Calculations on Sn2GeSi (P-4m2) with PBEsol yield a formation energy from the elements of 0.08 eV per atom.
With r2SCAN+D3(BJ), we obtain for Zn2GeSiN4 (Pc) (remark: doubtful: it includes the strain energy of another functional's geometry) a formation energy from the elements of -0.68 eV per atom.